{"compound": "aqueous [Co(C4H4O6)(H2O)4]⁺", "system": "octahedral, singlet, ligand bound by 1 alcohol O and 1 carboxyl O, protonated at alcohol O and carboxyl O; ligand, in any protonation state: L-tartrate", "method": "B3LYP-D4/C-PCM with no outer waters", "bond length from Co to the ligand's alcohol O [Å]": 1.840, "bond length from Co to the ligand's carboxyl O [Å]": 1.866, "shortest bond length from Co to water [Å]": 1.920, "longest bond length from Co to water [Å]": 1.978}